Calculated properties

r²SCAN+rVV10 gives a surface Zn atom (bonded to 3 O, and to Cl of the adsorbate; 1.7 Å below the adsorbate-free surface's top heavy atom) beside intact adsorbed HfCl4 on bare amorphous InGaZnO4 (coverage 0.86 per nm²) (remark: one small patch, and a learned potential made the glass) a min. Zn-O bond distance of 1.92 Å, a longest Zn-O bond distance of 2.00 Å and an interatomic distance of the Zn-Cl bond (substrate to adsorbate) of 2.30 Å.